Crystal; Space group; Case; Method; Remark; Result
NiAl; Pm-3m; interstitial C, under 1 bar each of CH4 and H2, if no compound forms; PBEsol on rescaled r2SCAN geometries; not checked against measurements; "log₁₀ solubility of C (C/host atomic ratio) at 100 °C -47.5; log₁₀ solubility of C (C/host atomic ratio) at 400 °C -23.8; log₁₀ solubility of C (C/host atomic ratio) at 800 °C -12.6"
Ti2N; P42/mnm; interstitial C, C takes a site of N and pushes that atom out, under 1 bar each of CH4 and H2, if no compound forms; PBEsol on rescaled r2SCAN geometries; "not checked against measurements; the lowest interstitial has a host atom off its site, which may take a high barrier to reach; in the undisturbed crystal it would dissolve less, bind to vacancies much more strongly and perhaps move faster; beyond the dilute limit, so only a formal value"; "log₁₀ solubility of C (C/host atomic ratio) at 100 °C -0.9; log₁₀ solubility of C (C/host atomic ratio) at 400 °C 2.1; log₁₀ solubility of C (C/host atomic ratio) at 800 °C 3.7"
wolfram; Im-3m, cubic; C in an interstitial position (C(i)), p(CH4) = p(H2) = 1 bar, assuming no compound formation; r2SCAN+rVV10 on rescaled r2SCAN geometries; the same calculation in r2SCAN missed its lab check on heats of solution; "log₁₀ solubility of C (C/host atomic ratio) at 100 °C -33.6; log₁₀ solubility of C (C/host atomic ratio) at 400 °C -16.1; log₁₀ solubility of C (C/host atomic ratio) at 800 °C -7.8"
titanium; P63/mmc, hexagonal; C in an interstitial position (C(i)), p(CH4) = p(H2) = 1 bar, assuming no compound formation; PBEsol on rescaled r2SCAN geometries; "the same calculation in r2SCAN missed its lab check on heats of solution; beyond the dilute limit, so only a formal value"; "log₁₀ solubility of C (C/host atomic ratio) at 100 °C 15.1; log₁₀ solubility of C (C/host atomic ratio) at 400 °C 10.7; log₁₀ solubility of C (C/host atomic ratio) at 800 °C 8.9"
trinickel silicide; Pm-3m, cubic; C in an interstitial position (C(i)), p(CH4) = p(H2) = 1 bar, assuming no compound formation; PBEsol on rescaled r2SCAN geometries; not checked against measurements; "log₁₀ solubility of C (C/host atomic ratio) at 100 °C -26.8; log₁₀ solubility of C (C/host atomic ratio) at 400 °C -12.9; log₁₀ solubility of C (C/host atomic ratio) at 800 °C -6.3"
gold dialuminide; Fm-3m, cubic; C in an interstitial position (C(i)), p(CH4) = p(H2) = 1 bar, assuming no compound formation; PBEsol on rescaled r2SCAN geometries; not checked against measurements; "log₁₀ solubility of C (C/host atomic ratio) at 100 °C -51.5; log₁₀ solubility of C (C/host atomic ratio) at 400 °C -26.1; log₁₀ solubility of C (C/host atomic ratio) at 800 °C -14.0"
platinum; Fm-3m, cubic; C in an interstitial position (C(i)), p(CH4) = p(H2) = 1 bar, assuming no compound formation; RPBE on rescaled r2SCAN geometries; "the same calculation in r2SCAN missed its lab check on heats of solution; run without spin, though r2SCAN would give the crystal moments"; "log₁₀ solubility of C (C/host atomic ratio) at 100 °C -29.6; log₁₀ solubility of C (C/host atomic ratio) at 400 °C -14.0; log₁₀ solubility of C (C/host atomic ratio) at 800 °C -6.6"
titanium monoaluminide; P4/mmm, tetragonal; C in an interstitial position (C(i)), p(CH4) = p(H2) = 1 bar, assuming no compound formation; PBEsol on rescaled r2SCAN geometries; "not checked against measurements; run without spin, though r2SCAN would give the crystal moments; beyond the dilute limit, so only a formal value"; "log₁₀ solubility of C (C/host atomic ratio) at 100 °C 2.8; log₁₀ solubility of C (C/host atomic ratio) at 400 °C 3.7; log₁₀ solubility of C (C/host atomic ratio) at 800 °C 4.3"
Cu; Fm-3m; interstitial C, under 1 bar each of CH4 and H2, if no compound forms; RPBE on rescaled r2SCAN geometries; the same calculation in r2SCAN missed its lab check on heats of solution; "log₁₀ solubility of C (C/host atomic ratio) at 100 °C -43.6; log₁₀ solubility of C (C/host atomic ratio) at 400 °C -21.9; log₁₀ solubility of C (C/host atomic ratio) at 800 °C -11.5"
Ni3Al; Pm-3m; interstitial C, under 1 bar each of CH4 and H2, if no compound forms; RPBE on rescaled r2SCAN geometries; "not checked against measurements; run without spin, though r2SCAN would give the crystal moments"; log₁₀ solubility of C (C/host atomic ratio) at 100 °C -4.9
elemental rhodium; Fm-3m, cubic; C at a vacancy trap site, equilibrated vacancies, P_CH4 = P_H2 = 1 bar, provided no compound phase forms; PBEsol on rescaled r2SCAN geometries; not checked against measurements; "log₁₀ solubility of C (C/host atomic ratio) at 100 °C -40.4; log₁₀ solubility of C (C/host atomic ratio) at 400 °C -19.7; log₁₀ solubility of C (C/host atomic ratio) at 800 °C -9.9"
nickel; Fm-3m, cubic; C in an interstitial position (C(i)), ferromagnetic, CH4 and H2 partial pressures of 1 bar each, assuming no compound formation; PBEsol on rescaled RPBE geometries; the same calculation in RPBE missed its lab check on heats of solution; "log₁₀ solubility of C (C/host atomic ratio) at 100 °C -15.1; log₁₀ solubility of C (C/host atomic ratio) at 400 °C -6.1"
zirconium(III) nitride; Fm-3m, cubic; C in an interstitial position (C(i)), C_N plus the kicked-out N atom, p_CH4 = p_H2 = 1 bar, competing compounds not considered; RPBE on rescaled r2SCAN geometries; not checked against measurements; "log₁₀ solubility of C (C/host atomic ratio) at 100 °C -61.3; log₁₀ solubility of C (C/host atomic ratio) at 400 °C -31.4; log₁₀ solubility of C (C/host atomic ratio) at 800 °C -17.3"
molybdenum; Im-3m, cubic; C in an interstitial position (C(i)), p(CH4) = p(H2) = 1 bar, assuming no compound formation; PBEsol on rescaled r2SCAN geometries; the same calculation in r2SCAN missed its lab check on heats of solution; "log₁₀ solubility of C (C/host atomic ratio) at 100 °C -24.7; log₁₀ solubility of C (C/host atomic ratio) at 400 °C -11.2; log₁₀ solubility of C (C/host atomic ratio) at 800 °C -4.7"
Fe; Im-3m; C trapped at a vacancy, ferromagnetic, vacancies in equilibrium, under 1 bar each of CH4 and H2, if no compound forms; RPBE; not checked against measurements; "log₁₀ solubility of C (C/host atomic ratio) at 100 °C -35.7; log₁₀ solubility of C (C/host atomic ratio) at 400 °C -17.0; log₁₀ solubility of C (C/host atomic ratio) at 800 °C -8.1"
palladium; Fm-3m, cubic; C in an interstitial position (C(i)), p(CH4) = p(H2) = 1 bar, assuming no compound formation; r2SCAN+rVV10 on rescaled r2SCAN geometries; "the same calculation in r2SCAN missed its lab check on heats of solution; run without spin, though r2SCAN would give the crystal moments"; "log₁₀ solubility of C (C/host atomic ratio) at 100 °C -11.3; log₁₀ solubility of C (C/host atomic ratio) at 400 °C -3.9"
tantalum(III) nitride; P-6m2, hexagonal; C in an interstitial position (C(i)), C_N plus the kicked-out N atom, p_CH4 = p_H2 = 1 bar, competing compounds not considered; RPBE on rescaled r2SCAN geometries; not checked against measurements; "log₁₀ solubility of C (C/host atomic ratio) at 100 °C -81.9; log₁₀ solubility of C (C/host atomic ratio) at 400 °C -42.9; log₁₀ solubility of C (C/host atomic ratio) at 800 °C -24.5"